crystal  space group  system  functional  remark  result  measured
Rb3AsS4  I-43m  -  revTPSS  -  conduction-band effective mass 0.93 m₀  -
In3 S4  No. 141  Al substitutional on In (4-fold site), 1 in every 12 substituted  DFT-r2SCAN  -  energy of substitution -1.11 eV  -
Ag1 Al4 Cu3 O8  No. 166  -  DFT-PBEsol  -  direction-averaged optical dielectric constant 5.812; directionally averaged long-wavelength refractive index 2.411  -
Cu1 Sn2  No. 225  -  BEEF-vdW  doubtful: it includes the strain energy of another functional's geometry  ΔE<sub>f</sub> 0.07 eV per atom  -
ordered Na<sub>0.5</sub>Li<sub>0.5</sub>S  No. 119  -  DD-r2SCANH  -  theoretical band gap 3.64 eV  -
Al2 As5 B2 In1  No. 160  (11-20)-oriented surface, film 7.6 angstroms in thickness  BEEF-vdW  -  conduction band minimum below the vacuum level 4.44 eV  -
Cu2 Ge1 Hg1 S2 Se2  No. 42  Zn substitutional on Hg, 1 in every 4 substituted  DFT-r2SCAN  -  theoretical maximum gap around the Fermi energy 0.239 eV; theoretical energy separation between the highest filled and lowest empty states 0.239 eV  -
Nb4 S2 Se2 Ta1  No. 12  -  DFT-PBEsol  -  volume per atom 17.5 Å³ per atom  -
Hf5 Si3 Zr1  No. 38  -  DFT-PBEsol  -  electronic density of states near the Fermi level (within about 0.4 eV) 0.598 states/eV per atom; isotropic shear modulus μ (Hill approximation) 86.61 GPa; Young's modulus (Voigt–Reuss–Hill average) 216.8 GPa; maximum phonon frequency at Γ (simulation cell) 424.8 cm^-1; enthalpy of mixing ΔH<sub>mix</sub> from the P-62m end members Hf<sub>2</sub>Si and Zr<sub>2</sub>Si -11.77 meV per atom; Voigt-Reuss-Hill Poisson ratio ν<sub>VRH</sub> 0.251  -
Ca3 Ge5 P6 Sn1  No. 8  -  r2SCAN+rVV10  -  ΔE<sub>f</sub> -0.51 eV per atom  -
Heusler MnCo<sub>2</sub>Sn  -  -  DFT (LDA)  -  electronic density of states near the Fermi level (within about 0.4 eV) 0.508 states/eV per atom; spin polarization near the Fermi level 31.37 %; largest local magnetic moment (spin contribution) 2.981 μ_B  ordered moment 3.6 μB (L2_1, for Mn)
BaSrTiNbO6  F-43m  -  DFT-PBEsol  -  lattice parameter a 7.984 Å  -
Au1 Cu4  No. 139  (110)-oriented surface, film 5.8 angstroms in thickness  DFT-HSE06  doubtful: it includes the strain energy of another functional's geometry  surface energy γ 1.23 J m-2  Cu0.8Au0.2 (alloy): mean surface energy 1.16 J/m² (1123 K)
C6 Ge1 Si5 Sn2  No. 160  B substitutional on C (site 6 of 6), 16.7% B-doped  DFT-HSE06  -  electronic density of states near the Fermi level (within about 0.4 eV) 0.090 states/eV per atom  -
Ca2MgS3  P-3m1  (10-10) surface, 10.1 Å film  DFT (LDA)  -  conduction band minimum below the vacuum level 3.66 eV  -
Ga1 H1 Si1 Sr1  No. 156  (11-20)-oriented surface, film 8.3 angstroms in thickness  TASK  -  ionization potential (IP) 3.88 eV  -
Co2PtRh12  I4/m  -  PBEsol+DMFT  -  largest lasting magnetic moment of any d shell in the paramagnetic regime 1.068 μ_B; max. d-shell μ<sub>inst</sub> 1.780 μ_B; m*/m<sub>band</sub> 1.615  -
V8Ru  I4/mmm  -  DFT-HSE06  doubtful: it includes the strain energy of another functional's geometry  ΔE<sub>f</sub> -0.21 eV per atom  -
Al1 Au3 Ga2  -  film with its surfaces parallel to the (001) planes, ~10 Å thick ({001} of the parent tetragonal lattice)  DFT-r2SCAN  doubtful  electronic density of states near the Fermi level (within about 0.2 eV) 0.246 states/eV per atom  -
B4 Fe4 Pd1 Pt1  No. 83  -  SevenNet-l3i5 (machine-learned potential)  -  maximum phonon frequency at Γ (simulation cell) 611.4 cm^-1; enthalpy of mixing ΔH<sub>mix</sub> from the P4/mbm end members Fe<sub>2</sub>PdB<sub>2</sub> and Fe<sub>2</sub>PtB<sub>2</sub> -1.711 meV per atom  -
ordered HfS<sub>1.5</sub>Se<sub>0.5</sub>  No. 6  neutral Hf self-interstitial, 24-site supercell, all Δμ = 0 relative to the elemental phases  WC  doubtful: it includes the strain energy of another functional's geometry  formation enthalpy -1.24 eV  -
H4 Pt1 Sr1  No. 71  -  GLLB-SC  -  conduction-band effective mass 0.34 m₀  -
Ge1 Si5 Sn6  No. 6  Ga substitutional on Si (site 3 of 5), 1 in every 10 substituted  DFT-HSE06  -  energy of substitution -0.03 eV  -
Pb3 Se4 Sn1  No. 123  (110)-oriented surface, film 12.1 angstroms in thickness  DFT-HSE06  -  surface energy γ 0.07 J m-2  -